DFT results

- WAlO4 (Cmmm), (010)-oriented surface, 6.6 Å film: HSE06 (remark: doubtful: it includes the strain energy of another functional's geometry) surface energy γ 0.79 J m⁻²
- Zr2FeIn (P4/mmm), (110)-oriented surface, 6.7 Å film: MACE-MPA-0 (machine-learned potential) surface energy γ 1.39 J m⁻²
- V4SnC2Se (P-6m2), (11-20)-oriented surface, 4.6 Å film: HISS (remark: doubtful: it includes the strain energy of another functional's geometry) surface energy γ 1.69 J m⁻²
- Ca2Ag6Zn (P-3m1), (0001) surface, 12.1 Å film: HSE06 (remark: doubtful: it includes the strain energy of another functional's geometry) surface energy γ 0.60 J m⁻²